Computed values

- RhPTe (Pbca), temp. 600 K: DFT-r2SCAN lattice heat conductivity 9.5 W/m·K, κ<sub>lat</sub> without phonon-isotope scattering 9.8 W/m·K, κ<sub>lat</sub> (grain size 100 nm) 5.9 W/m·K, thermal diffusivity α (lattice only) 4.5 mm²/s, constant-volume heat capacity 2.12 MJ/(m³ K), heat-capacity-weighted anharmonic phonon linewidth as a percentage of frequency 0.66